## Si(111), with one H on each top Si atom, recoil ejection of H from the surface, kick 50° from the outward normal at a random open azimuth to the H atom, which has 1 H-Si bond to the surface and is outermost, 1.15 nm² cell at 0 K, one trajectory after a recoil of 4.932 eV
r2SCAN molecular dynamics results
maximum restoring force F_max on H: 2.67 eV/Å
upward displacement of the H atom at maximum force: 0.39 angstrom
polar angle of the outgoing velocity as the H comes free: 76 °
kinetic energy of the outgoing hydrogen atom transverse to the surface normal as it comes free: 1.28 eV
substrate kinetic energy as the hydrogen atom escapes from the surface: 0.03 eV
maximum slab-atom displacement d_max as the H clears the surface: 0.09 angstrom